DFT results

CaMnF4 (I4/mcm)
functional: r²SCAN+rVV10
magnetic moment: 0.8 μB per atom

A15 Nb₃Ge
functional: DFT (PBE)
density of states within about 0.2 eV of the Fermi level: 1.426 states/eV per atom

cubic LaAlO3 (Pm-3m)
functional: DFT (PBEsol)
density: 6.622 g/cm³
mean distance to the nearest neighbour: 2.042 Å
lattice constant a: 3.771 Å
shortest distance from Al to another atom: 1.886 Å
observed: a = 3.79 Å (perovskite, cubic perovskite cell); LaAlO3 (perovskite, R-3c): density 6.532 g/cm³ (from unit-cell volume)

Y₂TaNbO₈ (#3)
functional: DFT (PBEsol)
formation energy: -3.3 eV per atom

IrNiSi (#216)
functional: DFT (r2SCAN)
density of states within about 0.2 eV of the Fermi level: 0.780 states/eV per atom
mean Fermi velocity: 3.806 10⁵ m/s

Ca₂CuNiO₆ (#123)
functional: RPBE
remark: doubtful: it includes the strain energy of another functional's geometry
formation energy: -1.3 eV per atom

Zn3S2Se (P3m1)
functional: PET-OMat-S (machine-learned potential)
volume: 21 Å³ per atom

CoAu₃AgCd₃ (#99)
functional: PET-OMat-S (machine-learned potential)
formation energy: 0.0 eV per atom

AlScCl₆ (#146)
functional: PET-OMat-S+D3(BJ) (machine-learned potential)
formation energy: -2.1 eV per atom

CdMnZnS3 (Imm2), -1.5% biaxial strain in the (001) plane
functional: PBE+U
largest spin moment on one atom: 4.462 μB

GeTaCSn (#25), at 5 GPa
functional: DFT (PBE)
volume: 19 Å³ per atom

C2Ge5Si5 (P3m1)
functional: GFN1-xTB (tight binding)
volume: 19 Å³ per atom